## Ti2MnPt2CoAl2 (C222), C222 order
PET-OMat-S (machine-learned potential) results
ΔH_f: -0.8 eV/atom

## ScBN2 (#12)
DFT (LDA) results
remark: doubtful: it includes the strain energy of another functional's geometry
ΔH_f: -1.5 eV/atom

## PtAu4In (P-6m2)
MACE-MPA-0 (machine-learned potential) results
ΔH_f: 0.0 eV/atom

## Ga5AlN3Sb3 (#8)
optPBE-vdW results
remark: doubtful: it includes the strain energy of another functional's geometry
ΔH_f: -0.2 eV/atom

## LaY4 (#87)
hybrid DFT (HSE06) results
ΔH_f: 0.1 eV/atom

## TiRuPtAl (I-4m2)
SOGGA11 results
ΔH_f: -0.9 eV/atom

## Rb3KCu2P2 (#6)
AM05 results
remark: doubtful: it includes the strain energy of another functional's geometry
ΔH_f: -0.2 eV/atom

## ScAl6GaAs8 (#156)
DFT (PBEsol) results
ΔH_f: -0.4 eV/atom

## Mn2Co3PtNi2 (Pmm2)
DFT (LDA) results
remark: doubtful: it includes the strain energy of another functional's geometry
ΔH_f: 0.1 eV/atom

## Ru2Pd8Ga (#12)
DFT (PBEsol) results
ΔH_f: -0.1 eV/atom

## Rb2CdGeSe4 (#82)
MS-B86bl results
remark: doubtful: it includes the strain energy of another functional's geometry
ΔH_f: -0.8 eV/atom

## LuInSn2 (P4/nmm)
DFT (r2SCAN) results
ΔH_f: -0.3 eV/atom

## TlVF8 (Amm2)
DFT (PBEsol) results
ΔH_f: -2.3 eV/atom

## Ti3Co2RuSi3 (#8)
DFT (r2SCAN) results
ΔH_f: -0.3 eV/atom

## Zn8Se3Te5 (P3m1)
optB88-vdW results
remark: doubtful: it includes the strain energy of another functional's geometry
ΔH_f: -0.5 eV/atom

## ZrAuAl (Pnma)
PET-MAD-S 1.6 (machine-learned potential) results
ΔH_f: -0.7 eV/atom

## Ba2SnGeO6 (#123)
DFT (PBEsol) results
ΔH_f: -2.3 eV/atom

## Ca4AgGeN2 (#38)
hybrid DFT (HSE06) results
remark: doubtful: it includes the strain energy of another functional's geometry
ΔH_f: -0.6 eV/atom

## Ti3Ru (Immm)
DFT (LDA) results
ΔH_f: -0.4 eV/atom

## ordered Mg0.5Cd0.5Se (#156)
PET-OMAD-S (machine-learned potential) results
ΔH_f: -0.9 eV/atom

## MgTl2HfTe4 (#132)
DFT (r2SCAN) results
ΔH_f: -0.6 eV/atom

## V3Cr5 (Im-3m)
AM05 results
remark: doubtful: it includes the strain energy of another functional's geometry
ΔH_f: -0.1 eV/atom

## Cs2Cu2ZrTe4 (C222)
hybrid DFT (HSE06) results
ΔH_f: -0.9 eV/atom

## CsSnBiBr6 (#149)
vdW-DF-cx results
ΔH_f: -1.3 eV/atom

## Hf2AuNiCu2In2 (P-4m2)
DFT (r2SCAN) results
ΔH_f: -0.3 eV/atom

## TaTi5 (#191)
RPA@r2SCAN results
ΔH_f: 0.1 eV/atom

## TiZnAu (#107)
DFT (PBEsol) results
ΔH_f: -0.3 eV/atom

## Mg2AuAlTe4 (#121)
DFT (PBEsol) results
ΔH_f: -0.5 eV/atom

## AlAs2GaN4 (#82)
PET-OMat-S (machine-learned potential) results
ΔH_f: 0.1 eV/atom

## WP (#225)
MACE-MPA-0 (machine-learned potential) results
ΔH_f: 0.5 eV/atom

## Cs2LiRhF6 (P-3m1)
DFT (r2SCAN) results
ΔH_f: -2.7 eV/atom

## CaHgGe (P63/mmc)
PET-OMat-S (machine-learned potential) results
ΔH_f: -0.4 eV/atom